First-principles data

## dissociation of adsorbed CH₃CH₂I into adsorbed CH₂CH₂I and H on CH₂CHCH₂-precovered Mo(110) (2.7 CH₂CHCH₂ per nm²), in-plane cell area 1.12 nm²
harmonic transition-state theory on optB88-vdW//rev-vdW-DF2 results
remark: the same calculation in rev-vdW-DF2 missed its lab check on clean surfaces' barriers; the barrier may be too high, as the path starts above the reactants' lowest state; any barrier to entering the layer is left out; the saddle is mainly another motion than the bond's breaking; further bonds break past the saddle
log10(reaction probability per collision from the gas) at 300 °C, site blocking by the layer ignored: 0.0

## dissociation of adsorbed HCOOH into adsorbed COOH and H on CO-precovered Ru(0001) (9.8 CO per nm²), in-plane cell area 1.02 nm²
harmonic transition-state theory on rev-vdW-DF2 results
remark: this method missed its lab check on clean surfaces' barriers; any barrier to entering the layer is left out
log10(reaction probability per collision from the gas) at 300 °C, site blocking by the layer ignored: -3.0

## Rh(CH₂CHCH₂)₃* dissociation into Rh(CH₂CHCH₂)₂* and CH₂CHCH₂* on H-precovered Rh(111) (12.7 H/nm²), in-plane cell area 1.57 nm²
harmonic transition-state theory on r²SCAN+rVV10//rev-vdW-DF2 results
remark: the same calculation in rev-vdW-DF2 missed its lab check on clean surfaces' barriers; any barrier to entering the layer is left out; DFT didn't follow the whole path; the slab's lower magnetic state isn't used; may be too fast, as any rise to the separated fragments isn't counted
log10(reaction probability per collision from the gas) at 300 °C, site blocking by the layer ignored: 0.0

## reaction Cu(hfac)2* → Cu(CF3C(O)CC(CF3)O)(hfac)* + H* on Al-terminated θ-CuAl2(001) precovered with 0.5 hfac per nm², 1.83 nm² cell, hfac: hexafluoroacetylacetonate
harmonic transition-state theory on optB88-vdW//rev-vdW-DF2 results
remark: the same calculation in rev-vdW-DF2 missed its lab check on clean surfaces' barriers; the surface itself rearranges; may be too fast, as any rise to the separated fragments isn't counted
log10(reaction probability per collision from the gas) at 300 °C, site blocking by the layer ignored: 0.0